compound & symmetry & case & theory & heat of formation [eV/atom] & experiment \\
\hline
rhombohedral Mg2Cd3O & R-3m & spin polarisation off & DFT (r2SCAN) & -0.82 & - \\
tetragonal CsBr2F & P4mm & - & r²SCAN+rVV10 & -1.51 & - \\
cubic NbNi4Ga3 & Im-3m & - & DFT (r2SCAN) & -0.26 & - \\
triclinic cadmium pyroborate & P-1 & - & DFT (r2SCAN) & -2.06 & - \\
tetragonal Mg2In & I4/mmm & - & DFT (PBEsol) & -0.08 & - \\
rhombohedral Mg4P2Te & R-3m & - & hybrid DFT (HSE06) & -0.81 & - \\
orthorhombic Ba3I5Cl & Amm2 & - & r²SCAN+rVV10 & -2.26 & - \\
orthorhombic Rb2SnAs2 & Ibam & - & r²SCAN+rVV10 & -0.55 & - \\
NbTe & Pmmn & no spin & r²SCAN+rVV10 & -0.18 & - \\
orthorhombic zinc tetracyanonickelate & Cmcm & spin polarisation off & DFT (r2SCAN) & 0.22 & - \\
rhombohedral TlLaO2 & R-3m & - & DFT (r2SCAN) & -2.44 & - \\
hexagonal BaPdC3 & P6/mmm & - & DFT (PBEsol) & -0.26 & - \\
TlBi(IO3)4 & P21212 & - & r²SCAN+rVV10 & -0.59 & - \\
triclinic TlTaCl6 & P-1 & - & r²SCAN+rVV10 & -1.57 & - \\
1T-tantalum disulfide & - & - & optB86b-vdW & -1.11 & TaS2 (phase not stated): formation enthalpy = -84.6 kcal/mol (298 K) \\
trigonal CuNbCl6 & P3 & - & r²SCAN+D4 & -1.32 & - \\
CsTaO3 & Pm-3m & - & DFT (r2SCAN) & -2.62 & - \\
orthorhombic Sr4TlGe3 & Imm2 & - & DFT (r2SCAN) & -0.64 & - \\
orthorhombic Li2AgCuTe4 & Pnma & spin polarisation off & r²SCAN+rVV10 & -0.41 & - \\
orthorhombic EuOsB4 & Cmmm & - & DFT (r2SCAN) & -0.44 & - \\
orthorhombic ZrSiH & Cmcm & - & DFT (r2SCAN) & -0.54 & - \\
hexagonal ScRh6P4 & P-6 & - & DFT (r2SCAN) & -0.95 & - \\
tetragonal BaBiO2Br & I4mm & - & DFT (r2SCAN) & -2.04 & - \\
hexagonal BaPd3As2 & P6/mmm & - & DFT (r2SCAN) & -0.64 & - \\
Nb2BeN & Cmcm & - & DFT (r2SCAN) & -0.74 & - \\
cubic Ta3Sb & Pm-3n & - & r²SCAN+rVV10 & -0.19 & - \\
orthorhombic silver copper sulfide & Cmcm & - & r²SCAN+rVV10 & -0.16 & - \\
hexagonal Li2PtNbO2 & P-6m2 & - & DFT (PBEsol) & -1.80 & - \\
Ba2CaF6 & Immm & - & DFT (r2SCAN) & -4.16 & - \\
monoclinic GdHS2 & P2_1/m & - & DFT (r2SCAN) & -1.54 & - \\
Ti2NiB2H & Cmmm & - & DFT (PBE) & -0.73 & - \\
IrBeSi & F-43m & - & DFT (PBEsol) & -0.39 & - \\